compound & space group & theory & calculated Eg [eV] \\
\hline
C12H14N2O2S2 & P-1 & HSE & 3.70 \\
WNbSr2N5 & No. 36 & HSE & 3.01 \\
Ca2GeSe4 & No. 4 & r2SCAN+rVV10 & 1.88 \\
SnAu2Sr & No. 62 & HSE & 0.00 \\